First-principles data

Calculations on Hg₃Sb₂F₁₂ [P1̄, triclinic] with the Bethe-Salpeter equation (on r2SCAN's bands) yield a BSE binding energy of the lowest singlet exciton of 0.767 eV, an energy of the first bright exciton relative to the lowest singlet exciton of 0.000 meV and an energy difference ΔE between the first non-dark singlet state and the lowest singlet state of 0.000 meV.
With the Bethe-Salpeter equation (on r2SCAN's bands), we obtain for KP₂N₃F₂ [Pnc2, orthorhombic] (gap: G0W0) a BSE binding energy of the lowest singlet exciton of 1.127 eV, an energy of the first bright exciton relative to the lowest singlet exciton of 0.000 meV, an energy difference ΔE between the first non-dark singlet state and the lowest singlet state of 0.000 meV, a total oscillator strength f_tot of the first bright exciton of 2.40 per nm³, a polarization-maximized oscillator strength of the lowest bright excitonic transition of 7.2 per nm³ and an exciton singlet–triplet splitting of 192.2 meV.
With the Bethe-Salpeter equation (on r2SCAN's bands), we obtain for KSrSF [P4/mmm, tetragonal] a BSE binding energy of the lowest singlet exciton of 0.752 eV, an energy of the first bright exciton relative to the lowest singlet exciton of 0.000 meV, a total oscillator strength f_tot of the first bright exciton of 1.60 per nm³, a polarization-maximized oscillator strength of the lowest bright excitonic transition of 2.4 per nm³ and an exciton singlet–triplet splitting of 160.0 meV.
Calculations on Sr₂FeH₆ [Fm3̄m, cubic] with the Bethe-Salpeter equation (on r2SCAN's bands) yield a BSE binding energy of the lowest singlet exciton of 1.340 eV and an exciton singlet–triplet splitting of 442.3 meV.